crystal & space group & system & method & remark & highest zone-center phonon [cm-1] \\
\hline
orthorhombic SnSi$_5$ & Imm2, orthorhombic & under 1.5 GPa pressure & BLYP & without LO-TO splitting & 478 \\